Task: estimate the SevenNet-l3i5 (machine-learned potential) result for the D03 Fe$_3$Ni(110) surface (6.0 Å slab).
Answer: surface energy γ 2.15 J m⁻²

Task: estimate the PBEsol+D3(BJ) result for the (110) surface of fluorite-type Al2Cu [Fm-3m] (4.0 Å film) (remark: doubtful: it includes the strain energy of another functional's geometry).
Answer: surface energy γ 1.81 J m⁻²

Task: estimate the optB88-vdW result for the α-wolfram(110) surface (4.5 Å slab) (remark: doubtful: it includes the strain energy of another functional's geometry).
Answer: surface energy γ 3.19 J m⁻²
Measurements on W (Im-3m) find a mean surface energy of 2.8 J/m² (solid-vapor surface).

Task: estimate the PBEsol result for the (110) surface of InBi [F-43m] (9.5 Å film).
Answer: surface energy γ 0.33 J m⁻²

Task: estimate the PBEsol result for the (010) surface of WP2 [Cmc21] (11.1 Å film).
Answer: surface energy γ 1.71 J m⁻²

Task: estimate the PBEsol result for the (001) surface of SrCuO2 [Cmcm] (7.8 Å film).
Answer: surface energy γ 0.86 J m⁻²

Task: estimate the PBEsol result for the WC-type niobium(III) nitride(11-20) surface (4.4 Å slab).
Answer: surface energy γ 3.25 J m⁻²

Task: estimate the LDA result for the (001) surface of β-FeB [Pnma] (4.0 Å film) (remark: doubtful: it includes the strain energy of another functional's geometry).
Answer: surface energy γ 3.61 J m⁻²

Q: What does PBEsol give for the InAl$_2$P$_2$As(11-20) surface [P3m1] (4.0 Å slab)?
A: The surface energy γ is 0.66 J m⁻².

Q: What does MACE-MPA-0 (machine-learned potential) give for the GdPt$_3$(111) surface [Pm-3m] (7.1 Å slab)?
A: The surface energy γ is 1.39 J m⁻².

Q: What does PET-OMat-S (machine-learned potential) give for the Co$_3$NiSi$_2$(010) surface [P2$_1$/m] (5.5 Å slab)?
A: The surface energy γ is 2.26 J m⁻².

Task: estimate the LDA result for the (001) surface of CaF2 [Pnma] (7.0 Å film) (remark: doubtful: it includes the strain energy of another functional's geometry).
Answer: surface energy γ 0.65 J m⁻²
In experiments on CaF2 (Fm-3m), the surface energy is 0.45 J/m² (experimental).

Task: estimate the MACE-MPA-0 (machine-learned potential) result for the (110) surface of AuCu2Al [Pmmm] (6.6 Å film).
Answer: surface energy γ 0.84 J m⁻²

Q: What does EAM (force field) give for the fcc gold(001) surface (6.1 Å slab)?
A: The surface energy γ is 0.92 J m⁻².
When Au (Fm-3m) is measured, the mean surface energy is 1.4 J/m² (solid-vapor).

Q: What does PBEsol give for the Ir2ZnB2 (101) surface [I4/mmm] (11.5 Å slab)?
A: The surface energy γ is 2.57 J m⁻².

Q: What does PET-OMAD-S (machine-learned potential) give for the (100) surface of NbWO4 [Cmmm] (3.5 Å film)?
A: The surface energy γ is 1.43 J m⁻².